Relaxed structures from a DFT study of Al(dmap)I adsorbed on Al/Cu-terminated θ-CuAl2(101)

They can include metastable forms and reference structures, such as a clean host or a free molecule. Learned potentials proposed many of the starting structures, and made any amorphous part.

A slab (Al49C5Cu24H12INO), relaxed in rev-vdW-DF2 with the first 30 atoms held:
93
Lattice="12.0884 0 0 -3.0221 11.6434 0 0 0 25" pbc="T T F"
Al 3.979 2.763 6
Al 10.023 2.763 6
Al 0.957 6.644 6
Al 7.001 6.644 6
Al -2.065 10.525 6
Al 3.979 10.525 6
Cu 0 1.254 6.348
Cu 6.044 1.254 6.348
Cu 3.022 5.135 6.348
Cu 9.066 5.135 6.348
Cu 0 9.016 6.348
Cu 6.044 9.016 6.348
Al 0.957 3.626 6.696
Al 7.001 3.626 6.696
Al 3.979 7.507 6.696
Al 10.023 7.507 6.696
Al 0.957 11.388 6.696
Al 7.001 11.388 6.696
Al 2.065 1.235 7.896
Al 8.11 1.235 7.896
Al -0.957 5.116 7.896
Al 5.088 5.116 7.896
Al 2.065 8.997 7.896
Al 8.11 8.997 7.896
Cu 3.022 3.607 8.244
Cu 9.066 3.607 8.244
Cu 0 7.488 8.244
Cu 6.044 7.488 8.244
Cu 3.022 11.369 8.244
Cu 9.066 11.369 8.244
Al 5.074 2.082 8.59
Al 11.119 2.09 8.59
Al 2.059 5.964 8.582
Al 8.098 5.967 8.583
Al -0.97 9.85 8.588
Al 5.075 9.835 8.605
Al 6.998 11.355 9.728
Al 0.978 3.555 9.768
Al 7.011 3.567 9.759
Al 3.988 7.446 9.759
Al 10.04 7.445 9.765
Al 0.974 11.33 9.753
Cu 3.013 2.036 10.144
Cu 9.043 2.043 10.131
Cu 0.006 5.907 10.135
Cu 6.026 5.924 10.143
Cu 3.017 9.805 10.149
Cu 9.04 9.817 10.151
Al 0.966 0.497 10.503
Al 7.001 0.5 10.498
Al 10.053 4.337 10.491
Al 3.987 4.36 10.503
Al 0.984 8.246 10.508
Al 7.016 8.269 10.539
Al 8.078 5.852 11.577
Al -0.977 9.769 11.596
Al 5.037 1.991 11.666
Al 11.064 1.973 11.663
Al 2.015 5.872 11.652
Al 5.082 9.791 11.652
Cu 3.047 0.419 12.035
Cu 9.062 0.443 12.015
Cu 0.027 4.277 12.042
Cu 6.07 4.306 12.038
Cu 3.063 8.198 12.038
Cu 9.133 8.163 12.009
Al 7.701 2.509 12.344
Al -1.36 6.322 12.325
Al 4.645 6.356 12.321
Al 1.682 10.289 12.35
Al 7.842 10.488 12.333
Al 1.663 2.49 12.356
O 8.425 10.468 14.139
Al 9.388 8.874 14.222
H 6.404 8.649 14.279
H 6.889 6.966 14.587
H 6.561 10.864 14.945
H 10.845 1.324 15.043
C 6.728 7.945 15.059
C 7.611 10.836 15.29
I -0.564 9.154 15.642
N 7.997 8.402 15.689
C 11.039 0.559 15.807
H 5.938 7.861 15.823
H 0.022 0.571 16.056
H 8.604 6.436 16.167
C 7.811 9.733 16.341
H 10.459 0.816 16.707
C 8.423 7.388 16.685
H 8.724 9.934 16.922
H 6.95 9.695 17.032
H 9.352 7.716 17.166
H 7.633 7.245 17.44

A slab (Al49C5Cu24H12INO), relaxed in rev-vdW-DF2 with the first 30 atoms held:
93
Lattice="12.0884 0 0 -3.0221 11.6434 0 0 0 25" pbc="T T F"
Al 3.979 2.763 6
Al 10.023 2.763 6
Al 0.957 6.644 6
Al 7.001 6.644 6
Al -2.065 10.525 6
Al 3.979 10.525 6
Cu 0 1.254 6.348
Cu 6.044 1.254 6.348
Cu 3.022 5.135 6.348
Cu 9.066 5.135 6.348
Cu 0 9.016 6.348
Cu 6.044 9.016 6.348
Al 0.957 3.626 6.696
Al 7.001 3.626 6.696
Al 3.979 7.507 6.696
Al 10.023 7.507 6.696
Al 0.957 11.388 6.696
Al 7.001 11.388 6.696
Al 2.065 1.235 7.896
Al 8.11 1.235 7.896
Al -0.957 5.116 7.896
Al 5.088 5.116 7.896
Al 2.065 8.997 7.896
Al 8.11 8.997 7.896
Cu 3.022 3.607 8.244
Cu 9.066 3.607 8.244
Cu 0 7.488 8.244
Cu 6.044 7.488 8.244
Cu 3.022 11.369 8.244
Cu 9.066 11.369 8.244
Al 5.076 2.093 8.581
Al 11.108 2.084 8.586
Al 2.039 5.959 8.574
Al 8.096 5.966 8.59
Al -0.973 9.837 8.583
Al 5.067 9.842 8.592
Al 3.996 7.426 9.726
Al 0.949 11.361 9.722
Al 0.963 3.579 9.752
Al 7.023 3.564 9.755
Al 10.041 7.436 9.768
Al 7.006 11.332 9.756
Cu 9.055 2.037 10.145
Cu 2.99 2.059 10.13
Cu 6.037 5.913 10.142
Cu 9.038 9.802 10.138
Cu -0.014 5.908 10.154
Cu 3.006 9.812 10.167
Al 0.938 0.514 10.482
Al 7.019 0.497 10.498
Al 3.983 4.368 10.515
Al 10.038 4.359 10.509
Al 0.981 8.211 10.515
Al 7.023 8.234 10.502
Al -0.975 9.774 11.521
Al 5.044 1.995 11.598
Al 5.057 9.739 11.626
Al 11.062 1.987 11.673
Al 2.018 5.846 11.661
Al 8.069 5.871 11.653
Cu 9.077 0.411 12.038
Cu 3.014 0.454 11.983
Cu 6.074 4.295 12.027
Cu 3.063 8.135 11.971
Cu 9.11 8.192 12.032
Cu 0.02 4.288 12.056
Al 7.707 2.5 12.345
Al 4.694 6.374 12.338
Al 1.714 10.293 12.273
Al 7.697 10.261 12.334
Al 1.628 2.476 12.355
Al -1.371 6.366 12.352
O 1.884 10.715 14.107
Al 3.725 0.53 14.199
H -0.522 9.392 14.421
H -1.913 10.464 14.696
H 1.618 8.836 14.939
H 4.037 9.263 14.935
C -1.045 9.992 15.176
C 1.983 9.83 15.257
I 4.799 2.445 15.559
C 3.422 9.723 15.722
N -0.149 11.043 15.727
H 3.823 10.722 15.948
H -1.389 9.329 15.988
H 1.263 0.662 16.252
C 1.067 10.424 16.338
H 3.49 9.094 16.623
C 2.119 0.178 16.741
H 1.6 11.226 16.871
H 0.769 9.649 17.065
H 2.769 0.949 17.17
H -1.271 11.15 17.535

A slab (Al49C5Cu24H12INO), relaxed in rev-vdW-DF2 with the first 30 atoms held:
93
Lattice="12.0884 0 0 -3.0221 11.6434 0 0 0 25" pbc="T T F"
Al 3.979 2.763 6
Al 10.023 2.763 6
Al 0.957 6.644 6
Al 7.001 6.644 6
Al -2.065 10.525 6
Al 3.979 10.525 6
Cu 0 1.254 6.348
Cu 6.044 1.254 6.348
Cu 3.022 5.135 6.348
Cu 9.066 5.135 6.348
Cu 0 9.016 6.348
Cu 6.044 9.016 6.348
Al 0.957 3.626 6.696
Al 7.001 3.626 6.696
Al 3.979 7.507 6.696
Al 10.023 7.507 6.696
Al 0.957 11.388 6.696
Al 7.001 11.388 6.696
Al 2.065 1.235 7.896
Al 8.11 1.235 7.896
Al -0.957 5.116 7.896
Al 5.088 5.116 7.896
Al 2.065 8.997 7.896
Al 8.11 8.997 7.896
Cu 3.022 3.607 8.244
Cu 9.066 3.607 8.244
Cu 0 7.488 8.244
Cu 6.044 7.488 8.244
Cu 3.022 11.369 8.244
Cu 9.066 11.369 8.244
Al 5.074 2.082 8.589
Al 11.12 2.09 8.591
Al 2.06 5.964 8.582
Al 8.097 5.966 8.582
Al 5.076 9.836 8.606
Al -0.97 9.85 8.587
Al 6.999 11.355 9.728
Al 0.978 3.555 9.769
Al 7.011 3.566 9.759
Al 3.989 7.445 9.76
Al 10.041 7.443 9.76
Al 0.974 11.331 9.753
Cu 3.013 2.036 10.144
Cu 9.044 2.043 10.131
Cu 0.006 5.906 10.135
Cu 6.026 5.924 10.143
Cu 3.018 9.805 10.149
Cu 9.041 9.817 10.15
Al 0.967 0.498 10.502
Al 7.002 0.499 10.498
Al 10.055 4.335 10.491
Al 3.988 4.36 10.503
Al 0.984 8.245 10.508
Al 7.016 8.267 10.538
Al 8.078 5.85 11.574
Al -0.975 9.77 11.592
Al 5.038 1.991 11.665
Al 11.064 1.972 11.664
Al 2.015 5.872 11.652
Al 5.082 9.79 11.653
Cu 3.048 0.419 12.034
Cu 9.065 0.442 12.015
Cu 0.028 4.276 12.042
Cu 6.071 4.305 12.038
Cu 3.063 8.197 12.039
Cu 9.137 8.161 12.001
Al 7.702 2.508 12.344
Al -1.361 6.319 12.323
Al 4.644 6.354 12.323
Al 1.683 10.289 12.349
Al 7.836 10.477 12.331
Al 1.662 2.488 12.356
O 8.425 10.452 14.134
Al 9.411 8.871 14.211
H 6.437 8.604 14.27
H 6.939 6.928 14.583
H 6.56 10.825 14.949
H 10.82 1.298 15.043
C 6.768 7.906 15.051
C 7.612 10.809 15.289
I -0.541 9.177 15.628
N 8.031 8.378 15.68
C 11.028 0.535 15.806
H 5.978 7.815 15.816
H 0.012 0.558 16.049
H 8.665 6.419 16.153
C 7.83 9.705 16.336
H 10.449 0.784 16.71
C 8.474 7.368 16.673
H 8.742 9.917 16.914
H 6.973 9.654 17.031
H 9.4 7.707 17.153
H 7.688 7.213 17.43

A slab (Al49C5Cu24H12INO), relaxed in rev-vdW-DF2 with the first 30 atoms held:
93
Lattice="12.0884 0 0 -3.0221 11.6434 0 0 0 25" pbc="T T F"
Al 3.979 2.763 6
Al 10.023 2.763 6
Al 0.957 6.644 6
Al 7.001 6.644 6
Al -2.065 10.525 6
Al 3.979 10.525 6
Cu 0 1.254 6.348
Cu 6.044 1.254 6.348
Cu 3.022 5.135 6.348
Cu 9.066 5.135 6.348
Cu 0 9.016 6.348
Cu 6.044 9.016 6.348
Al 0.957 3.626 6.696
Al 7.001 3.626 6.696
Al 3.979 7.507 6.696
Al 10.023 7.507 6.696
Al 0.957 11.388 6.696
Al 7.001 11.388 6.696
Al 2.065 1.235 7.896
Al 8.11 1.235 7.896
Al -0.957 5.116 7.896
Al 5.088 5.116 7.896
Al 2.065 8.997 7.896
Al 8.11 8.997 7.896
Cu 3.022 3.607 8.244
Cu 9.066 3.607 8.244
Cu 0 7.488 8.244
Cu 6.044 7.488 8.244
Cu 3.022 11.369 8.244
Cu 9.066 11.369 8.244
Al 5.063 2.078 8.575
Al 11.116 2.086 8.585
Al 2.049 5.957 8.589
Al 8.083 5.957 8.591
Al -0.972 9.847 8.589
Al 5.073 9.859 8.566
Al 7.024 3.543 9.729
Al 3.979 7.482 9.722
Al 7.018 11.329 9.748
Al 0.972 3.552 9.761
Al 10.021 7.445 9.75
Al 0.966 11.347 9.75
Cu 9.061 2.033 10.143
Cu -0.03 5.922 10.146
Cu 2.988 9.824 10.123
Cu 9.066 9.799 10.138
Cu 3.006 2.026 10.157
Cu 6.021 5.928 10.177
Al 0.977 0.477 10.509
Al 7.004 0.495 10.502
Al 3.994 4.322 10.508
Al 10.027 4.362 10.51
Al 7.036 8.25 10.499
Al 0.946 8.276 10.478
Al 5.071 9.77 11.542
Al 2.015 5.881 11.556
Al 8.077 5.869 11.646
Al 5.042 1.963 11.662
Al 11.088 1.983 11.651
Al -1.018 9.745 11.686
Cu 9.091 0.411 12.031
Cu 0.025 4.298 12.024
Cu 6.105 4.25 11.969
Cu 3.053 8.235 11.962
Cu 9.08 8.179 12.045
Cu 3.046 0.406 12.058
Al 7.713 2.471 12.347
Al 4.644 6.316 12.296
Al -1.355 6.4 12.34
Al 1.653 10.251 12.345
Al 7.754 10.305 12.309
Al 1.646 2.485 12.354
O 4.448 6.476 14.168
Al 3.109 7.792 14.235
H 5.933 8.802 14.408
H 4.999 10.277 14.739
H 6.36 6.655 14.946
H 5.795 4.254 14.977
C 5.405 9.363 15.19
C 5.358 6.341 15.29
I 1.086 6.871 15.547
C 5.405 4.905 15.773
N 4.296 8.551 15.758
H 4.396 4.562 16.048
H 6.12 9.632 15.986
H 3.155 10.248 16.287
C 4.832 7.296 16.37
H 6.068 4.814 16.648
C 3.582 9.361 16.775
H 3.995 6.819 16.904
H 5.626 7.543 17.096
H 2.77 8.768 17.212
H 4.284 9.683 17.561

A slab (Al49C5Cu24H12INO), relaxed in rev-vdW-DF2 with the first 30 atoms held:
93
Lattice="12.0884 0 0 -3.0221 11.6434 0 0 0 25" pbc="T T F"
Al 3.979 2.763 6
Al 10.023 2.763 6
Al 0.957 6.644 6
Al 7.001 6.644 6
Al -2.065 10.525 6
Al 3.979 10.525 6
Cu 0 1.254 6.348
Cu 6.044 1.254 6.348
Cu 3.022 5.135 6.348
Cu 9.066 5.135 6.348
Cu 0 9.016 6.348
Cu 6.044 9.016 6.348
Al 0.957 3.626 6.696
Al 7.001 3.626 6.696
Al 3.979 7.507 6.696
Al 10.023 7.507 6.696
Al 0.957 11.388 6.696
Al 7.001 11.388 6.696
Al 2.065 1.235 7.896
Al 8.11 1.235 7.896
Al -0.957 5.116 7.896
Al 5.088 5.116 7.896
Al 2.065 8.997 7.896
Al 8.11 8.997 7.896
Cu 3.022 3.607 8.244
Cu 9.066 3.607 8.244
Cu 0 7.488 8.244
Cu 6.044 7.488 8.244
Cu 3.022 11.369 8.244
Cu 9.066 11.369 8.244
Al 5.072 2.086 8.591
Al 11.118 2.096 8.567
Al 2.052 5.965 8.588
Al 8.088 5.965 8.578
Al -0.984 9.839 8.585
Al 5.068 9.831 8.59
Al 10.04 7.432 9.741
Al 0.958 11.326 9.747
Al 6.999 11.352 9.716
Al 0.976 3.565 9.758
Al 7.012 3.59 9.752
Al 3.997 7.433 9.763
Cu 3.018 2.039 10.142
Cu 9.031 2.066 10.116
Cu -0.008 5.913 10.144
Cu 6.033 5.915 10.158
Cu 3.002 9.802 10.15
Cu 9.039 9.819 10.184
Al 0.996 0.488 10.493
Al 6.983 0.508 10.469
Al 4.002 4.359 10.51
Al 10.02 4.38 10.51
Al 0.989 8.228 10.502
Al 7.01 8.234 10.525
Al 11.109 1.995 11.539
Al -0.962 9.741 11.584
Al 5.058 9.77 11.581
Al 5.018 1.981 11.686
Al 2.027 5.861 11.652
Al 8.063 5.867 11.66
Cu 9.086 0.463 11.931
Cu 3.04 0.411 12.039
Cu 0.022 4.292 12.033
Cu 3.059 8.18 12.03
Cu 9.109 8.163 11.988
Cu 6.075 4.287 12.056
Al 1.682 2.513 12.331
Al 7.668 2.455 12.336
Al -1.361 6.37 12.343
Al 1.675 10.28 12.337
Al 4.677 6.366 12.356
Al 7.73 10.286 12.376
Al 9.137 0.191 14.224
O 7.592 10.659 14.249
H 10.638 2.891 14.306
H -1.71 10.75 14.351
H -0.01 1.16 14.717
H -2.318 9.176 14.941
C -2.241 10.247 15.175
C 10.232 2.752 15.318
H 9.214 3.164 15.353
C 8.475 10.849 15.387
I 4.163 10.751 15.504
C 11.567 0.718 15.589
N 10.188 1.303 15.659
H 10.873 3.289 16.037
H -1.636 10.362 16.088
H 7.982 10.36 16.247
H 0.044 0.987 16.498
C 9.651 1.166 17.039
H 8.625 1.549 17.069
H 9.63 0.112 17.337
H 10.286 1.741 17.733
